amorphous InZnO_x (In/Zn = 5/1), In atom (neighbours O at 2.03, 2.04, 2.04 and 2.08 Å; H at 2.20 Å; nearest metal Zn at 3.08 Å; 2.2 Å from the defect) at interstitial H (charge 0; as H on metal; nearest metals Zn at 1.8 Å, In at 2.2 Å, In at 2.8 Å, In at 3.0 Å and Zn at 3.1 Å)
functional: r2SCAN meta-GGA
remark: a learned potential made the glass; the structure isn't a minimum in HSE06; this method's Ga and In couplings were 30 to 70% too small in two measured radicals; the isotropic part lacks core polarization; this form is never the stable one in HSE06
isotropic hyperfine constant A_iso of ¹¹⁵In: -228 MHz
principal hyperfine parameter Aii of ¹¹⁵In (smallest in magnitude): -220 MHz
intermediate-magnitude principal value of the ¹¹⁵In hyperfine tensor: -228 MHz
¹¹⁵In hyperfine interaction along the principal axis of strongest coupling: -235 MHz

AlCl₃* → AlCl₂* + Cl* on Al₃Ti(110), Al-terminated, 3.6 CH₃CH(CH₃)O nm⁻² precoverage, simulation cell of 1.4 nm² in the surface plane
functional: harmonic transition-state theory on rev-vdW-DF2
remark: this method missed its lab check on clean surfaces' barriers; the layer rearranges into a higher form than its reference, and a lower one may exist; no saddle was found on the path; may be too fast, as any rise to the separated fragments isn't counted
log10 of the reactive sticking coefficient at 300 °C, neglecting site blocking by the layer: 0.0

Si(OH)₃-NHSiH₃ + H2O reaction in aqueous solution (Si–N cleavage, silicon nitride cluster model), pure water, 4 explicit water molecules added, via the associative pathway
functional: ωB97M-V/C-PCM//B3LYP-D4
remark: this method missed its lab check; the change with temperature is unreliable; ωB97M-V's Si-N barriers are far below those from measured etch rates
log10(k_Eyring/s⁻¹) per bond at 80 °C in pure water: -2.2
log10(k_Eyring/s⁻¹) per bond at 160 °C in pure water: -1.4

reaction HfCp2Cl* → HfCpCl* + (Cp)* on Si-terminated HfSi(210) (axes b < c < a)
functional: rev-vdW-DF2
remark: this method missed its lab check
forward barrier Ea,fwd, referenced to the adsorbed reactant: 0.35 eV

Ge_Ti defect 1.1 Å beneath the Si/Ti-terminated (0001) surface of Ti₅Si₃
functional: BEEF-vdW on rescaled rev-vdW-DF2 geometries
remark: the same calculation in rev-vdW-DF2 missed its lab check on pure metals
substitutional energy of Ge at the Ti site (μ_Ge and μ_Ti from the pure solids): 2.01 eV
segregation energy E_seg with respect to the same type of site at a depth of 3.8 Å (negative if this site is favoured): -0.08 eV

TiN(001)/a-SiO₂/TiN(001) stack with 1.7 extra O atoms per nm², Si atom (bonded to 3 O at 1.61 to 1.71 Å and 1 Si at 2.46 Å; 1.5 Å from the defect's centre; 3.0 Å into the amorphous SiO2 from the electrode's outer plane) at an O vacancy (3.9 Å into the amorphous SiO2 from the electrode's outer plane) in a stack
functional: LAK ΔSCF on r2SCAN geometries
remark: atoms' shifts narrowly missed their lab check; one small model of the interface; the shift's zero is unsure by a few tenths of an eV; the frozen core made Si's shifts 12% too large in test molecules
Si 2p core-level shift relative to the mean binding energy 3 to 5.5 Å from the metal in defect-free amorphous SiO₂: -1.25 eV

Ga on As's site near the interface of HfO2 on GaAs(110), 3.1 Å into the GaAs from interface 1, the upper (110) face of GaAs against HfO2, at a site bonded to 4 Ga
functional: HSE06 hybrid DFT
remark: one site in one model; includes a wider rearrangement of the stack; not converged with the cell's size; this method missed its lab check
(+2/0) charge transition level above the VBM of GaAs: 0.19 eV
CTL (+2/0) depth below the GaAs CBM: 1.06 eV
trap energy ET − EV for the +2/0 transition, with respect to the a-HfO₂ valence band: 3.64 eV
trap depth below the conduction band of amorphous HfO₂, +2/0 transition: 1.92 eV

HfZrO₄ (space group Pc, #7), Sc–vacancy defect pair (ScHf–VO), 2Hf+1Zr-coordinated O site (mean 2.11 Å), net spin polarization 1 μB in the -2 charge state and 0 μB in the -3 charge state, -2 state taken in its metastable configuration
functional: HSE06 hybrid DFT
remark: the pair isn't bound at some charges; such energies were too low in their lab check
vertical photoionization energy for electron emission from charge state -3: 1.39 eV

surface reaction SiH₂I₂* → SiH₂I* + I* on silicon-terminated CoSi₂(111) precovered with 1.3 iPr-amd/nm², 1.49 nm² cell, iPr-amd: N,N'-diisopropylacetamidinate
functional: r2SCAN+rVV10//rev-vdW-DF2
remark: the same calculation in rev-vdW-DF2 missed its lab check on clean surfaces' barriers
forward barrier Ea,fwd, referenced to the adsorbed reactant: 0.22 eV
Ea,rev (from separately adsorbed products): 2.00 eV
transition-state level on the energy profile, with the gas-phase reactant as zero: -0.31 eV

ZrO₂ (space group P4₂/nmc, #137), In substituting for Zr (InZr)
functional: r2SCAN meta-GGA
Bader charge on In for defect charge state q = +1: 2.04 e

polar orthorhombic (Pca21) HfO2 with La on 6.25% of the cation sites and compensating vacancies on 1.56% of the O sites, (001) film at -1% biaxial strain, one quasi-random Hf30La2O63 cell, uniform polarization reversal with the polar and spacer layers swapping roles
functional: r2SCAN+rVV10
mean anion–cation relative displacement: 0.554 Å
Z* of an anion averaged over its travel: -1.98 e

hydroxylated α-cristobalite SiO₂(101) (single silanols, 4.9 OH/nm²), band of the O-H stretch of weakly hydrogen-bonded OH bonded to Si (the lower in wavenumber of 2 such; one mode per cell) at the reacting site after the step Hf-O-H* + AlMe3 → Hf-O-AlMe2* + CH4 (earlier: HfCl4 binds at O-H and loses Cl as HCl, then H2O replaces the grafted group's Cl with OH, releasing HCl (three times)), lateral cell size 1.6 nm²
functional: DFT (PBEsol)
remark: not checked against measurements; the product may have lower forms
surface-normal component of the infrared intensity per cell: 230 km/mol

rutile GeO2 (space group P42/mnm), Y on Ge's site, charge 0, spin 1/2, about Cs symmetry, nucleus: Ge with 6 O at 1.87 to 1.92 Å, 3.22 Å from the atom with the most spin
functional: PBEsol on HSE06 geometries
CQ(⁷³Ge): 17.7 MHz
spin-up minus spin-down electron count in the atom's Voronoi cell: -0.001 electrons

amorphous Si₃N₄ slab with 4.3 F/nm² and 4.3 NH/nm² on its surface, O atom (in O2; bonded to O, and to N of the surface) of reacted O2 (split into O (on N) and O (on Si)), areal coverage of 0.86 per square nanometer
functional: r2SCAN ΔSCF on r2SCAN+rVV10 geometries
remark: not checked against measurements; one small patch, and a learned potential made the glass; the surface is metastable, as it has a lower form; other products may be lower
initial-state contribution to the O 1s core-level shift relative to O bonded to 2 H in gas-phase H₂O: 2.72 eV

Si2CN4 (space group Aea2), Pd on Si's site
functional: HSE06 hybrid DFT
zero-phonon line (ZPL) for hole capture at q = -2: 3.02 eV
dFC (hole capture, initial charge state -2): 0.72 eV
⟨ħω⟩ (h⁺ capture, initial q = -2): 96 meV
classical hole capture barrier from the configuration coordinate diagram (initial charge -2): 1.84 eV
vertical emission energy for radiative hole capture by the -2 state: 2.30 eV
300 K emission peak width (FWHM) for capture of a VBM hole by the -2 charge state: 0.64 eV

ScAl (space group Pm-3m, #221), Cr diffusion by exchange with a vacancy, substitutional on the Sc site, paired with a Sc vacancy, chemical potentials limited by the elemental phases or spontaneous vacancy formation, competing compounds neglected
functional: r2SCAN meta-GGA
remark: this method missed its lab check; the whole cell distorts, so it may depend on the cell's size; an upper bound; diffusion in real samples may be far faster
Q with thermal equilibrium vacancies (Sc-rich limit): 2.81 eV
Q with thermal equilibrium vacancies (Al-rich limit): 1.83 eV

amorphous InZnO_x (In/Zn = 2/1), O atom (neighbours Zn at 1.92 Å (which has 3 O), In at 2.06 Å (6 O), In at 2.09 Å (4 O); 2.63 Å from the defect) at an O vacancy (charge +2; the missing O was bonded to 3 In; nearest metals In at 2.4 Å, In at 2.5 Å, Zn at 2.8 Å, In at 3.2 Å and In at 3.4 Å), 1 eV broadening applied, energy calibrant: measured ZnO peak
functional: r2SCAN with half a core hole
remark: such values missed their lab check; a learned potential made the glass
O K-edge XANES onset energy at σ = 0.25 Mb: 531.16 eV
center of mass of the O K-edge XAS spectrum between 528 and 548 eV: 538.26 eV
E_peak (O K-edge XAS, peak 1 of 2): 533.4 eV
energy of the 2nd of 2 maxima in the oxygen K-edge X-ray absorption spectrum: 541.3 eV

Ti (space group P6₃/mmc, #194), freestanding 1.86 nm thick membrane with (0001) surface orientation, made, 8-atomic-layer-thick film
functional: r2SCAN meta-GGA
remark: this method missed its lab check on elements' work functions; magnetic here, unlike the bulk, perhaps spuriously
workfunction ϕ: 4.00 eV

amorphous In-Ga-Zn-O (In:Ga:Zn = 3:1:1), In atom (with a share of the trapped electrons; neighbours O at 2.13, 2.19, 2.21 and 2.24 Å; nearest metal In at 2.80 Å; 3.03 Å from the defect) at interstitial H (charge -1; as a hydroxyl; nearest metals Zn at 2.3 Å, In at 2.4 Å, In at 2.5 Å, In at 3.0 Å and In at 3.2 Å)
functional: r2SCAN meta-GGA
remark: a learned potential made the glass; it may ionize in a larger cell; metals trap two of the electrons, and in HSE06 such forms are almost never as stable as charge +1
change in s-orbital occupation in the atomic sphere relative to the same atom in the defect-free structure: 0.08

cubic BAs (space group F-43m, #216), N interstitial (Nᵢ), in the lowest-energy configuration along its migration path
functional: DFT (PBEsol)
remark: not checked against measurements
V_rel (q = +1, EF = VBM): 12.8 Å3
relaxation volume ΔV_rel of the +1 charge state, Fermi energy at the conduction band edge: 11.6 Å3

gaseous antimony triiodide (SbI3), I atom (bonded to Sb; one of 3 alike), free molecule
functional: all-electron r2SCAN ΔSCF on r2SCAN+rVV10 geometries
remark: its lab check passed, but lacked some of these elements
chemical shift ΔEb of the iodine 3d5/2 binding energy relative to iodine bonded to hydrogen in HI vapour: -1.35 eV

C (space group Fd-3m, #227), Si–vacancy defect pair (SiC–VC), charge 0, spin 1, about D3d symmetry, nucleus: C with 4 C at 1.54 to 1.56 Å, 2.49 Å from the atom with the most spin, mean of 6 alike
functional: HSE06 hybrid DFT
A(¹³C) principal value (smallest in magnitude): 2.57 MHz
A(¹³C) principal value (second largest in magnitude): 2.60 MHz
¹³C hyperfine tensor eigenvalue with the largest absolute value: 5.90 MHz
part of the ¹³C hyperfine constant a_iso due to core-electron spin polarization: -1.12 MHz

x = 1.5 composition of a-SiOₓ modeled by Si₄₄O₆₆, reaction Si-Si + H2 → Si-H + H-Si of one molecule with one Si-Si bond, site picked for a low transition state and a low product: 2.36 Å bond, attacked Si coordinated by 2 O and 2 Si, leaving Si coordinated by 2 O and 2 Si at 100°, 101°, 108° to the bond
functional: r2SCAN+rVV10
remark: barely checked against measurements; the glass is a bond-switching model; other bonds change too; probably about 0.2 eV too low, to judge by coupled cluster on molecules; the highest of 2 saddles
E(TS) − E(free molecule) − E(empty glass): 1.76 eV
E_act with respect to the molecule's most favorable state next to the bond: 1.43 eV

the reaction Ta(N(CH3)2)2* → Ta(N(CH3)2)* + N(CH3)2* on Al-terminated Al3Ta(110) precovered with 17.2 Al per nm², 1.4 nm² cell
functional: r2SCAN+rVV10//rev-vdW-DF2
remark: this method puts whole depositions too far uphill; the surface itself rearranges; an adsorbed state may be short-lived
ΔE_rxn (species adsorbed separately): -0.22 eV

bare Ge(100) p(2×2) surface with tilted dimers, Hf atom (in C6H18HfN3; bonded to 2 N and 2 H, and to 2 Ge of the surface) of the adsorbed product of the step Hf(NMe2)3* → Hf(NMe2)2* + NMe2* (earlier: Hf(NMe2)4 dissociates at its bond to NMe2), areal coverage of 0.78 per square nanometer
functional: PBEsol ΔSCF on r2SCAN+rVV10 geometries
remark: not checked against measurements; the product may have lower forms; less sure, as electrons probably drifted into a level that the hole pulls down; less sure for a transition metal in a compound
shift of the Hf 4f7/2 core-electron binding energy (CEBE) from that of Hf bonded to 4 N in an isolated Hf(NMe2)4 molecule: 0.58 eV

bixbyite-structure In₂O₃(111) carrying 3.4 bridging F per square nanometre after fluorination, recoil ejection of F from the surface, PKA: F with 3 F–In bonds to the surface, depth from topmost atom: 0.32 Å, direction: outward normal, cell: 1.78 nm², temperature: 0 K
functional: r2SCAN molecular dynamics
remark: not checked against measurements
energy threshold for recoil-induced ejection (E_thr): 5.95 eV
ratio of threshold recoil energy to frozen-atom removal energy: 1.03

the aqueous reaction S(O)2(OH)(OOH) + SiH(SiH3)(OSiH3)2 → H2SO4 + SiH(OSiH3)3, undissociated molecules at 1 mol/L in pure water, no explicit solvent
functional: PBE0-D3(BJ)/SMD//B3LYP-D4
remark: checked against only a few measurements
Gibbs free energy change for the reaction at 25 °C: -547.7 kJ/mol

initially clean W(110) with 10.6 H atoms added per nm², recoil ejection of H from the surface, topmost H, bonded to 3 W atoms of the slab, initial velocity along the outward normal, 0.85 nm² supercell, T = 0 K
functional: r2SCAN+rVV10 on r2SCAN geometries
remark: the same calculation in r2SCAN missed its lab check on differences between elements' cohesive energies
unrelaxed removal energy of neutral H (all atoms fixed): 3.28 eV

Hf₂Si₂O₅N₂ in the amorphous state, reaction Si-O + H2 → Si-H + H-O of one molecule with one Si-O bond, representative site, bond length 1.66 Å, first shell of attacked Si: 2 O + 2 N, first shell of leaving O: 1 Si + 2 Hf at 92° and 97° to the bond
functional: rev-vdW-DF2 on r2SCAN+rVV10 geometries
remark: the same calculation in r2SCAN+rVV10 missed its lab check on reaction energies; a learned potential made the glass; other bonds change too; the search is unsure in glasses with a metal
energy change on reaction, starting from the free gas and the gas-free glass (negative when favoured): 1.77 eV

amorphous InGaO_x (In/Ga = 1/1), O atom (bonded to 2 In and 1 Ga; 3.06 Å from the defect) at an O vacancy (charge +2; the missing O was bonded to 3 Ga; nearest metals Ga at 2.0 Å, Ga at 2.2 Å, Ga at 2.3 Å, Ga at 3.2 Å and In at 3.5 Å)
functional: LAK on r2SCAN geometries
remark: such values missed their lab check; a learned potential made the glass
¹⁷O quadrupole coupling constant (C_Q): 4.06 MHz

Na₂Si₂O₅ in the amorphous state, one H2O molecule, at one cell's bottleneck, in a ring of 1 Na, 5 Si and 6 O atoms, centred 2.21 Å from the nearest atom of the undisturbed glass, closest contact H to O 1.58 Å
functional: r2SCAN+rVV10
remark: not checked against measurements; a learned potential made the glass; for the intact gas, which may also react with the glass; a lower path may be missing
ETS − E_gas for permeation (TS: highest point of the easiest path through the glass, gas: free-gas reference state): 0.03 eV
Ea for diffusion (highest transition state on the easiest route through the glass vs. the most stable site): 1.35 eV
change in the permeation barrier due to zero-point motion: 0.14 eV

ZnO, Te substituting for O (TeO), net magnetization 0 μB (q = +4), 1 μB (q = +3), metastable geometry for q = +3
functional: HISS + one-dimensional multiphonon theory with HSE06 coupling
remark: the same atoms are lower as another defect; a lower electronic state was found; one charge is never the lowest (negative U); an unsure charge correction; one vibration describes it poorly; other routes probably dominate; such values missed their lab check badly, and real capture can be far faster
electron capture cross section by direct multiphonon emission at 300 K for the defect in charge state +4: 8e-21 cm²